First-principles data

transition-state theory on r2SCAN+rVV10 with PBEsol's prefactor gives a single Rh adatom at an A-type step on Rh(111) with Mg in every other edge site (remark: this method missed its lab check on barriers; the adatom is metastable, as it's lower once it enters or rearranges the surface; the slab's magnetism may be an artefact; the added element's arrangement is assumed) a hopping rate per path along the step edge, at its foot, at 25 °C of 0.046 s⁻¹, a hopping rate per path along the step edge, at its foot, at 100 °C of 29 s⁻¹, a hopping rate per path along the step edge, at its foot, at 250 °C of 45000 s⁻¹ and a hopping rate per path along the step edge, at its foot, at 400 °C of 2.7e+06 s⁻¹.